Simulation summary

| compound | symmetry | system | theory | remark | ²⁷Al nuclear quadrupole coupling constant (NQCC) [MHz] | atomic spin population (Voronoi partitioning) [electrons] |
|---|---|---|---|---|---|---|
| wurtzite AlN | P63mc | C on N's site next to interstitial H, charge -1, spin 1/2, about Cs symmetry, nucleus: Al with 3 N at 1.90 to 1.92 Å and 1 C at 1.92 Å, 3.64 Å from the atom with the most spin | r2SCAN on HSE06 geometries | this charge is never the stable one | -5.27 | 0.067 |
| theta-alumina | - | aluminum–oxygen divacancy, charge +1, spin 1, on the Al site with 4 O at a mean 1.77 Å and the O site with 3 Al at a mean 1.83 Å, about C1 symmetry, nucleus: Al with 4 O at 1.75 to 1.79 Å, 3.41 Å from the atom with the most spin | DD-PBE0 on HSE06 geometries | - | -7.56 | -0.004 |